Simulation summary

Compound, Space group, System, Method, Remark, Substitutional energy [eV]
CsZn2BO3Cl2, R32, "N substituting for O, 1 in 12", r2SCAN+D3(BJ), -, 4.5
hexagonal Ta2NbN3, P6_3/mmc, "Sb_Ta, 1 in 16", mBEEF, doubtful: it includes the strain energy of another functional's geometry, 5.7
ScOF, Pnma, "S substituting for O, 1 in 16", DFT (r2SCAN), -, 4.8
rhombohedral Ca4IrO6, R-3c, "C_O, 1 in 24", DFT-PBEsol, -, 5.6
Cs2TaClBr5, I4mm, "S substituting for Cl, 1 in 4", r2SCAN+D3(BJ)-ATM, -, 0.2
trigonal InAl5As2Sb4, P3m1, "Sn_Sb (site 3 of 4), 1 in 12", PET-OMAD-S+D3(BJ) (machine-learned potential), -, 1.0
tetragonal Pt7ZnSi2, I4/mmm, "Ni_Pt (11-fold site), 1 in 21", SevenNet-l3i5 (machine-learned potential), -, 0.3
orthorhombic HfPtSi, Pnma, "Bi_Hf, 1 in 8", DFT (r2SCAN), -, 4.9
tetragonal W2Ir9Pd, P4/mmm, "Ni_Pd, 1 in 4", hybrid DFT (HSE06), -, 0.0
monoclinic Hf2Nb2S5Te3, Pm, "As_Te (site 3 of 3), 1 in 6", r2SCAN+rVV10, -, 0.5
tetradymite-type Bi2Te2Se, R-3m, "Si_Bi, 1 in 14", optB88-vdW, -, 1.5
titanium(IV) oxide-II, -, "Rh_Ti, 1 in 8", MS-B86bl, doubtful: it includes the strain energy of another functional's geometry, 7.5
rhombohedral LaYSeS, R3m, "Hf_Y, 1 in 7", GAM, doubtful: it includes the strain energy of another functional's geometry, 2.3
hexagonal Ta4ZnGaC2, P-6m2, "Sn_Ga, 1 in 4", DFT (LDA), doubtful: it includes the strain energy of another functional's geometry, 0.6
monoclinic Sc3ZrO6, P2_1/m, "Br_O (site 2 of 6), 1 in 24", DFT (r2SCAN), -, 6.9
orthorhombic Pd2Al, Pnma, "Zn_Al, 1 in 8", MACE-MPA-0 (machine-learned potential), -, 1.1
orthorhombic HfZr6C2N5, Imm2, "O_C (next to 2 Hf and 4 Zr), 1 in 4", r2SCAN+D3(BJ), -, -3.0
Hf2Ti2S5Se3, P3m1, "V substituting for Hf (site 1 of 2), 1 in 8", r2SCAN+D3(BJ)-ATM, -, 2.4
monoclinic NbPt3, P2_1/m, "Bi_Nb (site 2 of 2), 1 in 8", DFT-PBEsol, -, 3.0
tetragonal CaRhAl5, P4/mmm, "La_Ca, 1 in 4", DFT-PBEsol, doubtful, -0.7
Pd3ZnIn2, P4/mmm, "Ni substituting for Pd (next to 4 In, 6 Pd and 4 Zn), 1 in 12", SOGGA, doubtful: it includes the strain energy of another functional's geometry, 0.8
A15 Nb3In, -, "Ir_In, 1 in 8", PET-OMAD-S (machine-learned potential), -, -1.5
monoclinic LaCr4Al8, C2/m, "Si_Al (14-fold site), 1 in 16", PET-OMat-S (machine-learned potential), -, 0.0
rhombohedral Ti4MoC4N, R-3m, "Bi_Mo, 1 in 4", DFT (r2SCAN), -, 7.9